Calculated properties

Task: estimate the DFT-r2SCAN result for Ni4PdPt [No. 216].
Answer: Ni-projected spin moment magnitude from a calculation with spin-orbit coupling 0.74 Bohr magnetons, Pt-projected spin moment magnitude from a calculation with spin-orbit coupling 0.24 Bohr magnetons and net spin magnetisation including spin-orbit coupling 3.07 μB per formula unit

Task: estimate the r2SCAN+rVV10 result for Au2GaTe3 [No. 9].
Answer: shear modulus 14.4 GPa, Young's modulus E 40.1 GPa, transverse contraction ratio 0.39, crystal density 7.95 g cm⁻³, bulk modulus 59.7 GPa and elastic anisotropy index Aᵁ 1.4